Within r2SCAN+DMFT at 600 K with no U on the anions, tetragonal Mo1 Nb1 O4 (space group P-421m, tetragonal) (double counting: following, bands: r2scan, kelvin: 600, wavelength: 633) is found to have a solar absorptance α_s of a 200 nm thick film (DMFT) of 76 %.